Computed values

Q: What does transition-state theory on r2SCAN+rVV10 give for the reaction Si-N + HBr → Si-Br + H-N of one molecule with one Si-N bond in Si40O40N18C10H14 model of amorphous SiOCN with 11 at.% hydrogen (at one 1.69 Å bond picked for a low transition state, with the attacked Si bonded to 2 O and 2 N, and the leaving N to 1 H and 2 Si at angles of 117° and 135° to the bond) (remark: not checked against measurements; the glass is a bond-switching model; may be several orders of magnitude too high; the highest of 2 saddles; the attacked bond doesn't fully break; no tunnelling or back reaction)?
A: The log10(k/s⁻¹) at 25 °C, with the molecule already next to the bond is 1.2 and the log10 of the reaction rate per bond in s⁻¹ at 25 °C, in equilibrium with the gas at 1 bar is 1.0.

Q: What does transition-state theory on r2SCAN+rVV10 give for the reaction Ga-O + H2 → Ga-H + H-O of one molecule with one Ga-O bond in amorphous Ga2O3 (at one 1.79 Å bond picked for a low transition state, with the attacked Ga bonded to 4 O, and the leaving O to 2 Ga at an angle of 103° to the bond) (remark: not checked against measurements; a learned potential made the glass; other bonds change too; may be several orders of magnitude too high; the search is unsure in glasses with a metal; reducing the cations instead may be far more favourable; no tunnelling or back reaction)?
A: The log10(k/s⁻¹) at 25 °C, with the molecule already next to the bond is 5.6.

Task: estimate the BEEF-vdW + harmonic transition-state theory on rescaled rev-vdW-DF2 geometries and vibrations result for outward diffusion of O at the Sc-terminated ScSi(010) surface (axes c < a < b, 1.7 O atoms/nm², from its most stable site up to 2.15 Å deep to that on the surface) (remark: not checked against measurements; run without spin, though it may be magnetic).
Answer: log₁₀(k/s⁻¹) at 200 °C -1.3, log₁₀(k/s⁻¹) at 300 °C 1.2 and log₁₀(k/s⁻¹) at 400 °C 2.9

Q: What does transition-state theory on r2SCAN+rVV10 give for the reaction Al-O + NH3 → Al-NH2 + H-O of one molecule with one Al-O bond in amorphous LaAlO3 network (at one 1.76 Å bond picked as typical, with the attacked Al bonded to 4 O, and the leaving O to 2 Al and 1 La at angles of 120° and 134° to the bond) (remark: not checked against measurements; a learned potential made the glass; other bonds change too; the search is unsure in glasses with a metal; the attacked bond doesn't fully break; no tunnelling or back reaction)?
A: The log10(k/s⁻¹) at 400 °C, with the molecule already next to the bond is 12.7, the log10 of the reaction rate per bond in s⁻¹ at 400 °C, in equilibrium with the gas at 1 bar is -10.0, the log10(k/s⁻¹) at 900 °C, with the molecule already next to the bond is 13.0 and the log10 of the reaction rate per bond in s⁻¹ at 900 °C, in equilibrium with the gas at 1 bar is -3.7.

Q: What does r2SCAN+rVV10 + harmonic transition-state theory on rescaled rev-vdW-DF2 geometries and vibrations give for near-surface diffusion of Cl away from the bulk in Ni/Si-terminated NiSi(111) (axes b < a < c, 1.3 Cl atoms/nm², from its most stable site 2.15 to 4.3 Å deep to that on the surface) (remark: not checked against measurements; a whole plane shifted sideways, so it may depend on the slab's size; metastable, as a structure with a displaced host atom lies over 1 eV lower; rough, as the saddle is mainly a motion of other atoms; the saddle leads to a state with a displaced host atom; almost no barrier, so only a formal rate)?
A: The log₁₀(k/s⁻¹) at 200 °C is 12.4, the log₁₀(k/s⁻¹) at 300 °C is 12.4 and the log₁₀(k/s⁻¹) at 400 °C is 12.4.

Q: What does BEEF-vdW + harmonic transition-state theory on rescaled rev-vdW-DF2 geometries and vibrations give for sulfur out-diffusion at the Si-terminated MnP-type RhSi(011) surface (axes b < a < c, 1.3 S atoms/nm², from its most stable site 2.15 to 4.3 Å deep to that up to 2.15 Å deep) (remark: not checked against measurements; a whole plane shifted sideways, so it may depend on the slab's size; a lower route may have been missed; rough, as the saddle is mainly a motion of other atoms; the saddle leads to a state with a displaced host atom)?
A: The log₁₀(k/s⁻¹) at 200 °C is -4.4, the log₁₀(k/s⁻¹) at 300 °C is -1.3 and the log₁₀(k/s⁻¹) at 400 °C is 0.8.

Q: What does transition-state theory on r2SCAN+rVV10 give for the reaction Sr-O + H2 → Sr-H + H-O of one molecule with one Sr-O bond in amorphous SrTiO3 network (at one 2.59 Å bond picked as typical, with the attacked Sr bonded to 7 O, and the leaving O to 1 Ti and 3 Sr at angles of 89°, 97° and 110° to the bond) (remark: not checked against measurements; a learned potential made the glass; other bonds change too; the search is unsure in glasses with a metal; reducing the cations instead may be far more favourable; the attacked bond doesn't fully break; no tunnelling or back reaction)?
A: The log10(k/s⁻¹) at 400 °C, with the molecule already next to the bond is 6.8, the log10 of the reaction rate per bond in s⁻¹ at 400 °C, in equilibrium with the gas at 1 bar is -3.7, the log10(k/s⁻¹) at 900 °C, with the molecule already next to the bond is 9.2 and the log10 of the reaction rate per bond in s⁻¹ at 900 °C, in equilibrium with the gas at 1 bar is 0.7.

Task: estimate the transition-state theory on r2SCAN+rVV10 result for the reaction Sn-O + NH3 → Sn-NH2 + H-O of one molecule with one Sn-O bond in amorphous ZnSnO3 network (at one 2.03 Å bond picked as typical, with the attacked Sn bonded to 6 O, and the leaving O to 1 Zn and 2 Sn at angles of 106° and 128° to the bond) (remark: not checked against measurements; a learned potential made the glass; other bonds change too; the search is unsure in glasses with a metal; includes the molecule's move from another atom, where it may react more easily; rough, as the saddle's unstable mode wasn't resolved; a higher saddle may lie on the way; no tunnelling or back reaction).
Answer: log10(k/s⁻¹) at 400 °C, with the molecule already next to the bond 4.1 and log10(k/s⁻¹) at 900 °C, with the molecule already next to the bond 8.0

Q: What does r2SCAN+rVV10 + harmonic transition-state theory on rescaled rev-vdW-DF2 geometries and vibrations give for Cl diffusion into the Si-terminated C49-TiSi2(021) surface (axes a < c < b, 1.2 Cl atoms/nm², from its most stable site on the surface to that up to 2.37 Å deep) (remark: not checked against measurements; the real surface would probably be partly covered by its own adatoms; the saddle leads to a state with a displaced host atom)?
A: The log₁₀(k/s⁻¹) at 200 °C is -62.6, the log₁₀(k/s⁻¹) at 300 °C is -49.6 and the log₁₀(k/s⁻¹) at 400 °C is -40.4.

Task: estimate the r2SCAN+rVV10 + harmonic transition-state theory on rescaled rev-vdW-DF2 geometries and vibrations result for Cl migration at Mo(111) (toward the bulk) (1.9 Cl atoms/nm², from its most stable site on the surface to that 2.15 to 4.3 Å deep) (remark: not checked against measurements; the saddle leads to a state with a displaced host atom).
Answer: log₁₀(k/s⁻¹) at 200 °C -85.0, log₁₀(k/s⁻¹) at 300 °C -68.2 and log₁₀(k/s⁻¹) at 400 °C -56.4

Task: estimate the r2SCAN+rVV10 + harmonic transition-state theory on rescaled rev-vdW-DF2 geometries and vibrations result for inward migration of nitrogen at the Al/Ni-terminated (110) surface of NiAl (the most weakly bound atom of an adsorbed layer of 10.0 N atoms/nm² (7 per cell), with the others left on the surface, from its most stable site up to 2.15 Å deep to that 2.15 to 4.3 Å deep) (remark: not checked against measurements; the layer reconstructs the surface, and other reconstructions may be lower).
Answer: log₁₀(k/s⁻¹) at 200 °C 8.8, log₁₀(k/s⁻¹) at 300 °C 9.6 and log₁₀(k/s⁻¹) at 400 °C 10.1

Q: What does transition-state theory on r2SCAN+rVV10 give for the reaction Si-N + CH3OH → Si-OCH3 + H-N of one molecule with one Si-N bond in Si28B24N54C8H10 model of amorphous SiBCN with 8 at.% hydrogen (at one 1.84 Å bond picked for a low transition state and for a low product, with the attacked Si bonded to 4 N, and the leaving N to 3 Si at angles of 108° and 129° to the bond) (remark: not checked against measurements; the glass is a bond-switching model; this glass's gap and easiest reactions may be those of defects; no tunnelling or back reaction)?
A: The log10(k/s⁻¹) at 400 °C, with the molecule already next to the bond is 9.5, the log10 of the reaction rate per bond in s⁻¹ at 400 °C, in equilibrium with the gas at 1 bar is 8.5, the log10(k/s⁻¹) at 900 °C, with the molecule already next to the bond is 10.8 and the log10 of the reaction rate per bond in s⁻¹ at 900 °C, in equilibrium with the gas at 1 bar is 6.9.